Compound & System & Functional & Remark & Hf 4f7/2 chemical shift referenced to the substrate's own Hf 4f7/2 line [eV] & ΔBE_initial(Hf 4f7/2) vs. substrate peak [eV] & Final-state relaxation term in BE(Hf 4f7/2) − BE(substrate Hf 4f7/2) [eV] \\
\hline
hydroxylated (1̄11) surface of monoclinic HfO₂ with 2.3 terminal and 2.3 bridging OH groups per nm² & surface Hf atom (bonded to 6 O, and to O of the adsorbate; 1.6 Å below the adsorbate-free surface's top heavy atom; one of 2 alike) beside the adsorbed product of the step O-MoO2Cl* + H2O → O-MoO2(OH)* + HCl (earlier: MoO2Cl2 binds at O-H and loses Cl as HCl), surface coverage 0.76 nm⁻² & r²SCAN ΔSCF on r²SCAN+rVV10 geometries & its lab check passed, but had no case like this; the product may have lower forms; less sure for a transition metal in a compound & 0.15 & 0.02 & 0.13 \\